{"compound": "clean (-111)-oriented monoclinic ZrO2 surface", "system": "Cl atom (bonded to Si, and to Zr of the surface; Cl-Si 2.15 Å, Cl-surface Zr 2.81 Å) of intact adsorbed SiHCl3, surface coverage 0.75 nm⁻²", "method": "r2SCAN ΔSCF on r2SCAN+rVV10 geometries", "remark": "not checked against measurements; at best metastable, as a reacted form is lower", "Cl 2p3/2 BE shift (reference: Cl attached to Si in SiHCl3 vapor) [eV]": -1.63, "initial-state contribution to the Cl 2p3/2 core-level shift relative to Cl bonded to Si in gas-phase SiHCl3 [eV]": -0.06, "final-state contribution to the Cl 2p3/2 core-level shift relative to Cl bonded to Si in gas-phase SiHCl3 [eV]": -1.57}
{"compound": "amorphous HfO2 bearing 6.7 fluorine atoms per square nanometer", "system": "Cl atom (bonded to Zr, and to Hf of the surface; one of 2 alike) of intact adsorbed ZrCl4, surface coverage 0.84 nm⁻²", "method": "r2SCAN ΔSCF on r2SCAN+rVV10 geometries", "remark": "not checked against measurements; one small patch, and a learned potential made the glass; the surface is metastable, as it has a lower form; a bond of the surface opens", "Cl 2p3/2 BE shift (reference: Cl attached to Zr in ZrCl4 vapor) [eV]": -1.08, "initial-state contribution to the Cl 2p3/2 core-level shift relative to Cl bonded to Zr in gas-phase ZrCl4 [eV]": -0.05, "final-state contribution to the Cl 2p3/2 core-level shift relative to Cl bonded to Zr in gas-phase ZrCl4 [eV]": -1.03}
{"compound": "clean Cu(111)", "system": "Cl atom (in Cl3Mo; bonded to Mo, and to 2 Cu of the surface) of the adsorbed product of the step MoCl4* → MoCl3* + Cl* (earlier: MoCl5 dissociates at its bond to Cl), surface coverage 1.14 nm⁻²", "method": "RPBE ΔSCF on r2SCAN+rVV10 geometries", "remark": "not checked against measurements; the product may have lower forms", "ΔBE(Cl 2p3/2) vs. Cl bonded to H in HCl(g) (adsorbate-free surface work function Φ added) [eV]": -4.22}
{"compound": "α-cristobalite SiO2(101) slab with single (Q3) silanols at a coverage of 4.9 nm⁻²", "system": "Cl atom (bonded to Ga; accepting 2 H bonds from O) of intact adsorbed GaMe2Cl, surface coverage 0.61 nm⁻²", "method": "HSE06 ΔSCF on r2SCAN+rVV10 geometries", "remark": "not checked against measurements", "core-level Cl 2p3/2 binding-energy shift (relative to Cl bonded to Ga in gaseous GaMe2Cl) [eV]": -0.56}